PBEsol predicts that AlSb [P42/mnm] (-1.5% uniaxial strain along [110]) has an E(ε) − E(0) of 1.006 meV per atom and a longitudinal stress in uniaxial tension (+) or compression (−) of -0.666 GPa.
LDA+U predicts that Rb2Cu2HfS4 [C222] (+1.5% uniaxial strain along [001]) has an E(ε) − E(0) of 1.141 meV per atom and a longitudinal stress in uniaxial tension (+) or compression (−) of 1.114 GPa.
GFN1-xTB (tight binding) predicts that orthorhombic B3NP2 [#44] (+2.4% uniaxial strain along [001]) has an E(ε) − E(0) of 5.860 meV per atom and a longitudinal stress in uniaxial tension (+) or compression (−) of 8.095 GPa.
PBEsol predicts that trigonal AgTlGeF6 [#149] (-4.5% biaxial strain in the (0001) plane, other dimensions held) (remark: doubtful: two programs disagree under PBEsol) has an E(ε) − E(0) of 24.05 meV per atom.